[r2SCAN] rocksalt manganese mononitride (Fm-3m, no. 225), dilute F dopant: heat of solution of F on N's site = -2.90 eV, heat of solution of F on N's site at saturation = 1.15 eV, change of volume by one atom of F on N's site = 6.6 Å³
[LDA] Nb₃N (Pnma, no. 62), dilute F dopant: heat of solution of F on N's site = -1.68 eV, heat of solution of F on N's site at saturation = 2.50 eV, change of volume by one atom of F on N's site = 2.1 Å³